Co₂Al₅ (P6₃/mmc) by r²SCAN => density ρ 4.45 g cm⁻³, energy relative to competing phases -17 meV per atom, E_coh 4.32 eV per atom, total density of states (TDOS) at E_F 0.12 per eV per atom [experiment: density 4.329 g/cm³ (X-ray)]
Sn₄GeSiSe₃S₅ (P1) by r²SCAN+rVV10 => density ρ 4.50 g cm⁻³, E_coh 3.79 eV per atom
CdAl₂SiP₄ (I4̄2m) by r²SCAN => density ρ 3.17 g cm⁻³, energy relative to competing phases 2 meV per atom, E_coh 3.82 eV per atom
SrNiO₃ (R32) by r²SCAN+U+rVV10 => density ρ 5.65 g cm⁻³, energy relative to competing phases 54 meV per atom
tetragonal TlSe by r²SCAN+rVV10 => density ρ 8.32 g cm⁻³, energy relative to competing phases -26 meV per atom, E_coh 2.90 eV per atom [experiment: density 8.15 g/cm³ (tetragonal)]
Pd₃SnO₈ (Pm) by r²SCAN => density ρ 6.43 g cm⁻³, energy relative to competing phases 34 meV per atom, E_coh 3.96 eV per atom
Ta₁₀Sb₅As₂Te (Pm) by r²SCAN+rVV10 => density ρ 12.36 g cm⁻³, energy relative to competing phases 8 meV per atom, E_coh 6.22 eV per atom, total density of states (TDOS) at E_F 0.37 per eV per atom
FeRh15O24 (P1) by r²SCAN+U => density ρ 8.12 g cm⁻³, energy relative to competing phases 10 meV per atom
Li2TaNbO4 (Pmma) by r²SCAN => density ρ 7.69 g cm⁻³, energy relative to competing phases -3 meV per atom, E_coh 6.19 eV per atom
Hg₂In₂Se₅ (C2) by r²SCAN+rVV10 => density ρ 6.66 g cm⁻³, energy relative to competing phases 8 meV per atom, E_coh 2.75 eV per atom
LiSrCu₂Sb₂ (P3̄m1) by r²SCAN => density ρ 5.98 g cm⁻³, energy relative to competing phases 15 meV per atom, E_coh 3.29 eV per atom, total density of states (TDOS) at E_F 0.37 per eV per atom
KZnBiSb (I4/mmm) by r²SCAN => density ρ 5.58 g cm⁻³, energy relative to competing phases 92 meV per atom, E_coh 2.09 eV per atom, total density of states (TDOS) at E_F 0.30 per eV per atom
ScZr₂B₄C (R3̄m) by r²SCAN => density ρ 5.36 g cm⁻³, energy relative to competing phases 35 meV per atom, E_coh 6.93 eV per atom, total density of states (TDOS) at E_F 0.19 per eV per atom
AgCuZn₂Au₂Si₂Te₈ (P1) by r²SCAN => density ρ 6.42 g cm⁻³, energy relative to competing phases 42 meV per atom, E_coh 2.94 eV per atom
Ca₃AlSb₃ (Pnma) by r²SCAN => density ρ 4.10 g cm⁻³, energy relative to competing phases -15 meV per atom, E_coh 3.52 eV per atom [experiment: density 4.14 g/cm³ (theoretical density from unit cell)]
La₄Ti₃O₁₂ (R3̄) by r²SCAN => density ρ 6.32 g cm⁻³, energy relative to competing phases 9 meV per atom, E_coh 7.01 eV per atom